KMnSi2O6 (space group C2/c) by PBE+U → lattice constant a 10.05 Å, lattice constant b 9.302 Å, lattice constant c 5.367 Å, β of the conventional cell 106.3 °
Ba₃SnTi₂O₉ (space group Cmm2) by rVV10 (remark: doubtful) → mean electron effective mass 1.04 m_e
Pd₂Ni₂GeSi₃ (space group Pm), +1.5% uniaxial strain along [001] by GGA-PBE → theoretical band gap 0.00 eV
In₂GaP₃ (space group I4̄m2), -3% biaxial strain in the (001) plane by SevenNet-0 (machine-learned potential) → energy relative to the unstrained cell 13.08 meV/atom, mean in-plane stress, positive in tension -2.881 GPa
Sc₂B₃As₅ (space group Fmm2), at 0.5 GPa by rev-vdW-DF2 → theoretical band gap 0.00 eV
Au2CuSn3 (space group P-3m1) by GGA-PBEsol → volume 21.0 Å³/atom
MoGeSi (space group I4mm), +2.4% biaxial strain in the (001) plane by RPBE → theoretical band gap 0.00 eV
CuBiOTe (space group P4/nmm), +1% biaxial strain in the (001) plane by PET-OMat-S (machine-learned potential) → energy relative to the unstrained cell 1.529 meV/atom, mean in-plane stress, positive in tension 1.218 GPa
La₄BiSb (space group Cmmm) by SevenNet-l3i5 (machine-learned potential) → formation energy -0.84 eV/atom
Sn₂PbSi (space group R3m) by PET-OMAD-S (machine-learned potential) (remark: without LO-TO splitting) → highest zone-center phonon frequency 290 cm-1
CaZrPd₄Bi₂ (space group R3̄m), +0.5% biaxial strain in the (0001) plane by GGA-PBEsol → density of states within about 0.2 eV of the Fermi level 0.257 states/eV per atom, energy relative to the unstrained cell 0.560 meV/atom, mean in-plane stress, positive in tension 0.923 GPa
ScBiO₂Te (space group I4mm), -1% biaxial strain in the (110) plane by PET-OMAD-S (machine-learned potential) → lowest optical phonon at the zone centre (negative if imaginary) 73.08 cm⁻¹
gamma-germanium nitride by PET-OMAD-S+D3(BJ) (machine-learned potential) → volume 9.8 Å³/atom
LiSbF6 (space group R-3) by r²SCAN → volume 12.7 Å³/atom
Ti2CSn MAX phase (space group P63/mmc) by GGA-PBE → density of states within about 0.2 eV of the Fermi level 0.470 states/eV per atom
GaAl₂P₂N (space group Imm2) by GGA-PBEsol → lowest optical phonon at the zone centre (negative if imaginary) 105.1 cm⁻¹
24R-SiC (space group R3m), -0.75% uniaxial strain along [11-20] by GGA-PBE → theoretical smallest direct gap 2.805 eV; vs experimental value: unstrained SiC (3C, F-43m): smallest direct gap 6.0 eV (298 K)
TaNbMo2Al12 (space group Pmmm), -3% biaxial strain in the (001) plane by r²SCAN → theoretical band gap 0.00 eV
ordered Mg₀.₅Zn₀.₅O (space group P4mm), -1.5% uniaxial strain along [001] by vdW-DF-cx → theoretical band gap 2.16 eV; vs experimental value: Mg0.5Zn0.5O (alloy): band gap 4.5 eV (film, metastable solid solution)
Y₂CNIBr, 2D form, on the lattice of La2CNIBr by LDA (remark: doubtful) → work function 4.91 eV
CuFeRh2F12 (space group P-1) by r²SCAN → theoretical band gap 0.18 eV
ordered Sn₀.₂₅Ge₀.₇₅O₂ (space group C2/m), -0.5% biaxial strain in the (001) plane by SevenNet-0 (machine-learned potential) → volume 10.4 Å³/atom
Mg₄ZrSnO₈ (space group P2/m) by rigid-ion Morse (force field) → volume 11.4 Å³/atom
tetragonal SnTiO₃ by GGA-PBEsol → lowest optical phonon at the zone centre (negative if imaginary) 72.11 cm⁻¹, mean electronic relative permittivity 7.085, long-wavelength refractive index (mean over directions) 2.662, birefringence (extraordinary less ordinary index) -0.026
ReO3-type tungsten trioxide, +2.4% uniaxial strain along [111], other dimensions held by r²SCAN → lowest optical phonon at the zone centre (negative if imaginary) -312.1 cm⁻¹
K2TaNbSe6 (space group P4/mmm) by SevenNet-l3i5 (machine-learned potential) → volume 27.6 Å³/atom
ordered Sn₀.₅Si₀.₅ (space group Pmma) by BLYP → volume 29.6 Å³/atom
Ta₂VN₃ (space group P6̄) by PET-OMAD-S (machine-learned potential) → shear modulus (Hill average) 170.0 GPa, Young's modulus (Hill average) 427.2 GPa, elastic constant C11 484.9 GPa, elastic constant C12 224.9 GPa, elastic constant C13 144.5 GPa, elastic constant C33 633.6 GPa
Bi₃Te₂Se (space group P3m1), +0.5% biaxial strain in the (0001) plane by GFN1-xTB (tight binding) → volume 29.6 Å³/atom
BaCaHf₂O₆ (space group Pmm2) by PBE0 → theoretical smallest direct gap 6.105 eV
half-Heusler LuNiBi by r²SCAN → volume 21.4 Å³/atom
ordered Sr₀.₅Ca₀.₅F₂ (space group R3̄m), -1.5% biaxial strain in the (0001) plane by GGA-PBEsol (remark: without LO-TO splitting) → highest zone-center phonon frequency 325 cm-1